First-principles data

Fe3Al4 in C2/m, No. 12
functional: DFT-r2SCAN
formation energy: -0.3 eV/atom

BiAl(BO3)2 in R-3c, No. 167
functional: DFT-r2SCAN
volume: 10 Å³/atom

KNa2Sc4Cu5Sn5 in P3m1, No. 156
functional: r²SCAN+rVV10
volume: 24 Å³/atom

Ti3NbGaGe7 in Pmm2, (001) surface
functional: DFT-r2SCAN
surface energy: 1.2 J/m2

Pt2HfS4 in C2/m
functional: r²SCAN+rVV10
density: 7.62 g/cm³
cohesive energy: 5.36 eV/atom

Ce6UO15 in P3m1, No. 156
functional: DFT-r2SCAN
formation energy: -3.6 eV/atom

Nb10ZnAl4 in I4/m, No. 87
functional: DFT-r2SCAN
volume: 17 Å³/atom

Na8Au2Te5Cl30 in P-1, No. 2
functional: r²SCAN+rVV10
formation energy: -1.2 eV/atom